First-principles data

[r2SCAN+rVV10] free-standing TiO₂(101) thin film (rutile, P42/mnm, 6 cation layers), 2×1 cell, 1 × (O → 2 Cl) on each face, 50 Å² cell (remark: not checked against measurements; these methods wrongly put other TiO2 phases below rutile): energy above bulk rutile (P42/mnm) plus free HCl and H₂O at 0 K = 243.5 meV per cation